DFT results

magnesium titanium tin oxide MgTiSnO$_5$ (Cmc2$_1$) | PBE (remark: doubtful: it includes the strain energy of another functional's geometry) | energy relative to the composition-weighted average of MgTi$_2$O$_5$ and MgSn$_2$O$_5$ in their Cmcm forms 29.62 meV atom⁻¹